Calculated properties

We ran HSE on monoclinic As2 Bi1 Cd2 Sb1 Sn2 (C2, No. 5) and found that its mixing enthalpy with respect to I212121 CdSnAsSb and I212121 CdSnAsBi is 0.653 meV per atom.